We ran PBEsol on HSE06 geometries on Ag$_\text{Si}$ in quartz (SiO$_2$) (space group P3$_2$21, #154) (charge -2, spin 1/2, about C2 symmetry, nucleus: Si with 4 O at 1.56 to 1.65 Å, 3.16 Å from the atom with the most spin, mean of 2 alike) (remark: the isotropic part lacks core polarization) and found that its isotropic part of the ²⁹Si hyperfine tensor is 2.91 MHz and its silicon-29 dipolar hyperfine coupling constant (A∥ − A$_{iso}$)/2 is -1.09 MHz.
When a nearest-neighbor Sn$_\text{Si}$–H$_\text{i}$ pair in diamond cubic Si (space group Fd$\bar{3}$m, #227) (charge 0, spin 1/2, about C3v symmetry, nucleus: Si with 3 Si at 2.34 to 2.35 Å and 1 Sn at 2.55 Å, 2.55 Å from the atom with the most spin, mean of 3 alike) is calculated with PBEsol on HSE06 geometries (remark: this charge is never the stable one; sensitive to the k-mesh; the isotropic part lacks core polarization), the isotropic part of the ²⁹Si hyperfine tensor is -2.76 MHz and the silicon-29 dipolar hyperfine coupling constant (A∥ − A$_{iso}$)/2 is -3.30 MHz.
When a nearest-neighbor As$_\text{Si}$–O$_\text{C}$ pair in 4H-SiC (space group P6$_3$mc, #186) (4H polytype, charge +2, spin 1/2, on the hexagonal site of C and the quasi-cubic site of Si, about Cs symmetry, nucleus: Si with 4 C at 1.86 to 1.89 Å, 2.97 Å from the atom with the most spin, mean of 2 alike) is calculated with DD-PBE0 on HSE06 geometries (remark: the isotropic part lacks core polarization), the isotropic part of the ²⁹Si hyperfine tensor is -29.6 MHz and the silicon-29 dipolar hyperfine coupling constant (A∥ − A$_{iso}$)/2 is -3.28 MHz.
When a nearest-neighbor Si$_\text{N}$–H$_\text{i}$ pair in β-Si$_3$N$_4$ (space group P6$_3$/m, #176) (charge +1, spin 1/2, on the N site with 3 Si at a mean 1.74 Å, about Cs symmetry, nucleus: Si with 3 N at 1.72 to 1.75 Å and 1 Si at 2.19 Å, 2.19 Å from the atom with the most spin, mean of 2 alike) is calculated with r²SCAN on HSE06 geometries (remark: this charge is never the stable one; the isotropic part lacks core polarization), the isotropic part of the ²⁹Si hyperfine tensor is -23.0 MHz and the silicon-29 dipolar hyperfine coupling constant (A∥ − A$_{iso}$)/2 is -4.24 MHz.
We ran hybrid DFT (HSE06) on a nearest-neighbor N$_\text{O}$–V$_\text{O}$ pair in sinoite (Si$_2$N$_2$O) (charge 0, spin 1/2, about Cs symmetry, nucleus: Si with 4 N at 1.69 to 1.73 Å, 1.69 Å from the atom with the most spin, mean of 2 alike) (remark: the isotropic part lacks core polarization) and found that its isotropic part of the ²⁹Si hyperfine tensor is 32.2 MHz and its silicon-29 dipolar hyperfine coupling constant (A∥ − A$_{iso}$)/2 is -1.10 MHz.